DFT results

- Cu2Ni3Co (P3m1), (11-20) slab, thickness t = 6.2 Å: r²SCAN workfunction 4.4 eV
- Fe2VSc (P4/mmm), (110) slab, thickness t = 4.1 Å: WC (remark: doubtful) workfunction 3.1 eV
- Ba6PN2 (C2/m), (010) slab, thickness t = 8.2 Å: TM workfunction 2.2 eV
- Al2Pt3La (Cmcm), (110) slab, thickness t = 6.3 Å: r²SCAN workfunction 3.7 eV